DFT results

According to r2SCAN meta-GGA, a Fe dopant on a Ga site next to a Si dopant on a Ga site in hexagonal gallium nitride (charge +1, C1 symmetry, local vibrational mode: the highest of 7, mainly a stretch of N-Si) (remark: may lie within the host's longitudinal optical band) has a harmonic frequency ω of 783 cm⁻¹, an ω$_{harm}$ (defect ²⁸Si → ³⁰Si) of 778 cm⁻¹ and a harmonic vibrational frequency with one ¹⁴N atom 1.77 Å from the defect's Si replaced by ¹⁵N of 766 cm⁻¹.